Computed values

Formula & Symmetry & System & Theory & Remark & Result \\
\hline
Pt$_{2}$HfGe$_{2}$ & I4/mmm & - & r2SCAN meta-GGA & - & formation energy -0.41 eV/atom \\
Ga$_{2}$NP & R3m & under biaxial strain of +3% in the (0001) plane & SevenNet-0 (machine-learned potential) & without LO-TO splitting & highest zone-center phonon 488 cm-1 \\
In$_{4}$AlP$_{5}$ & Imm2 & - & DFT (PBEsol) & doubtful & static dielectric constant 13.3 \\
Hg6S2Te3Se & P1 & - & DFT (PBEsol) & - & volume 30.2 Å³/atom \\